Within r²SCAN, Cl_i in cubic ruthenium monosilicide (No. 221) (under 1 bar of Cl2, if no compound forms) (remark: not checked against measurements; the small cell strains the interstitial, raising its energy) is found to have a base-10 logarithm of the solid solubility of chlorine at 100 °C in atoms per matrix atom of -124.6, a base-10 logarithm of the solid solubility of chlorine at 400 °C in atoms per matrix atom of -71.1 and a base-10 logarithm of the solid solubility of chlorine at 800 °C in atoms per matrix atom of -46.3.
Within r²SCAN, the bound vacancy–chlorine pair in cubic rhodium metal (No. 225) (vacancies in equilibrium, under 1 bar of Cl2, if no compound forms) (remark: not checked against measurements) is found to have a base-10 logarithm of the solid solubility of chlorine at 100 °C in atoms per matrix atom of -39.9, a base-10 logarithm of the solid solubility of chlorine at 400 °C in atoms per matrix atom of -23.4 and a base-10 logarithm of the solid solubility of chlorine at 800 °C in atoms per matrix atom of -15.7.
Within r2SCAN+rVV10 on rescaled r2SCAN geometries, the bound vacancy–chlorine pair in cubic tungsten (No. 229) (vacancies in equilibrium, under 1 bar of Cl2, if no compound forms) (remark: not checked against measurements) is found to have a base-10 logarithm of the solid solubility of chlorine at 100 °C in atoms per matrix atom of -62.8, a base-10 logarithm of the solid solubility of chlorine at 400 °C in atoms per matrix atom of -36.4 and a base-10 logarithm of the solid solubility of chlorine at 800 °C in atoms per matrix atom of -24.1.
Cl_i in cubic nickel (No. 225) (ferromagnetic, under 1 bar of Cl2, if no compound forms) was studied in r2SCAN on rescaled RPBE geometries (remark: not checked against measurements; this functional tends to overestimate metals' moments), where its base-10 logarithm of the solid solubility of chlorine at 100 °C in atoms per matrix atom equals -73.8, its base-10 logarithm of the solid solubility of chlorine at 400 °C in atoms per matrix atom equals -43.1 and its base-10 logarithm of the solid solubility of chlorine at 800 °C in atoms per matrix atom equals -28.8.
Interstitial Cl in TiSi2 (Fddd) (Cl takes a site of Si and pushes that atom out, under 1 bar of Cl2, if no compound forms) was studied in PBEsol on rescaled r2SCAN geometries (remark: not checked against measurements), where its base-10 logarithm of the solid solubility of chlorine at 100 °C in atoms per matrix atom equals -52.6, its base-10 logarithm of the solid solubility of chlorine at 400 °C in atoms per matrix atom equals -31.2 and its base-10 logarithm of the solid solubility of chlorine at 800 °C in atoms per matrix atom equals -21.2.
The bound vacancy–chlorine pair in cubic molybdenum (No. 229) (vacancies in equilibrium, under 1 bar of Cl2, if no compound forms) was studied in RPBE on rescaled r2SCAN geometries (remark: not checked against measurements), where its base-10 logarithm of the solid solubility of chlorine at 100 °C in atoms per matrix atom equals -48.8, its base-10 logarithm of the solid solubility of chlorine at 400 °C in atoms per matrix atom equals -28.6 and its base-10 logarithm of the solid solubility of chlorine at 800 °C in atoms per matrix atom equals -19.2.